According to HSE06 on r2SCAN+rVV10 geometries, layered hexagonal (held flat) Ga0.75Sc0.25N with Al on 16.7% of the cation sites (stress-free, one quasi-random Ga28Sc12Al8N48 cell) (remark: not checked against measurements) has a valence band offset relative to the wurtzite phase (anion-aligned) of 0.92 eV and a ΔCBM vs. wurtzite, anion alignment of -0.03 eV.